First-principles data

Q: What does rev-vdW-DF2 give for the band of the N-C stretch of CH3 bonded to N (mixed with the C-C stretch of CH3 bonded to C; the 3rd highest in wavenumber of 3 such; 2 modes per cell) at the reacting site after the step O-H* + Hf(NEtMe)4 → O-Hf(NEtMe)3* + HNEtMe on amorphous SiO2 with 4.1 OH per nm² (1.5 nm² cell) (remark: one small patch, and a learned potential made the glass; the product may have lower forms)?
A: The mean length of the stretching bonds is 1.471 Å.